an m-Hf₀.₅Zr₀.₅O₂ (111) slab in vacuum (P21/c, 5 cation layers) (alternating Hf and Zr planes, 5 H₂O adsorbed per 49 Å² cell on each surface) was studied in one-shot HSE06 on r²SCAN+rVV10 orbitals and geometries (remark: this method missed its lab check; some molecules are loosely bound and turn easily; sensitive to the arrangement of H; the k-mesh can miss a band edge), where its bulk-based ionization potential (IP) of the surface with higher E_vac equals 6.20 eV and its ionization energy (IE) from the bulk VBM to the lower of the two faces' vacuum levels equals 6.11 eV. a free-standing ZrO₂ slab (parent phase: polar orthorhombic Pca21, orientation: (011), cation layers: 6) (P ∥ c, 1×2 cell, 1 O²⁻ moved (P− face → P+ face) per 76 Å²) was studied in one-shot HSE06 on r²SCAN+rVV10 orbitals and geometries (remark: not checked against measurements; the k-mesh can miss a band edge), where its ionisation energy E_I on the P+ side equals 6.94 eV, its ionization energy of the negative polar surface equals 6.63 eV, its electron affinity χ of the positively poled surface equals 1.91 eV, its E_vac − E_CBM at the negative polar face equals 1.61 eV and its theoretical band gap E_g (counting any surface states) equals 5.03 eV. Within HSE06 on r²SCAN+rVV10 geometries, a free-standing HfO₂ slab (parent phase: polar orthorhombic Pca21, orientation: (011), cation layers: 8) (P ∥ c, F⁻(ads) on the P+ face and H⁺(ads) on the P− face, 1 of each per 37 Å² cell) (remark: this method missed its lab check; sensitive to the arrangement of H; the k-mesh can miss a band edge) is found to have an E_vac − E_VBM(bulk) at the positive polar surface of 9.57 eV and an ionisation potential from the bulk valence band maximum at the negatively polarised face of 6.84 eV. a free-standing (101) film of 4 cation layers cut from anatase (I41/amd) TiO2 (2×1 cell, with 1 × (O replaced by 2 F) on each face per 39 Å² cell) was studied in one-shot HSE06 on r²SCAN+rVV10 orbitals and geometries (remark: this method missed its lab check; the k-mesh can miss a band edge), where its ionization energy (IE) from the bulk VBM to the mean vacuum level of the two faces equals 9.48 eV. Within r²SCAN+rVV10, a free-standing (11-20) film of 10 cation layers cut from wurtzite (P63mc) AlN (bare) (remark: the same calculation in HSE06 missed its lab check; the k-mesh can miss a band edge) is found to have an ionization energy (IE) from the bulk VBM to the mean vacuum level of the two faces of 6.22 eV. Within r²SCAN+rVV10, a cubic MgO (100) slab model (rock salt, Fm-3m, 7 cation layers, no substrate) (3×3 cell, bare, doped with 1 Ca for Mg per 79 Å² cell, dopants in the second cation layer) (remark: not checked against measurements; the k-mesh can miss a band edge) is found to have an IP (surface near the dopants) of 5.51 eV, an ionisation potential of the surface furthest from the dopants of 5.47 eV, an E_EA at the dopant-side face of 1.24 eV, an E_vac − E_CBM at the far surface of 1.20 eV and a theoretical band gap E_g (counting any surface states) of 4.27 eV.